HISS run on YInV2O8 [I-4m2], (100) surface, 3.5 Å film finished: computed band gap = 4.61 eV
MS-B86bl run on NbPo2H [R3m], two-dimensional structure, 2-layer-thick film finished: computed band gap = 0.74 eV
HSEsol run on Pt3TiTeSe7 [Cm], two-dimensional structure, 2-layer-thick film finished: computed band gap = 0.59 eV
PBEsol run on BaSr5Sn2Te8 [Amm2] finished: computed band gap = 0.91 eV
HSE06 run on LiReO3 [R3c], (11-20) surface, 10.1 Å film finished: computed band gap = 0.00 eV
HISS run on BaSr2Ga2Si2, (010) film, about 12 Å thick (on the ordered crystal's own axes), with Ca for the outermost Ba finished: computed band gap = 0.00 eV
PBEsol+D3 run on Te2SeO7 [Pmn21] finished: computed band gap = 3.09 eV
HSE06 run on Sr7Ca3 [P-1] finished: computed band gap = 0.00 eV
HISS run on Fe5CoNi4 [P4/m] finished: computed band gap = 0.00 eV
r²SCAN run on Zr4PtGa(101) surface [P4/mcc], thickness t = 6.3 Å finished: computed band gap = 0.00 eV
HSE06 run on RhCo2NiAg2 [P1] finished: computed band gap = 0.00 eV
rMS-RPBEl run on VGaO2 [R-3m], (11-20) surface, 8.3 Å film finished: computed band gap = 0.00 eV